DFT results

crystal  symmetry  functional  remark  theoretical energy gap [eV]
monoclinic MnIr2  C2/m  DFT (PBEsol)  not the ground state; doubtful  0.00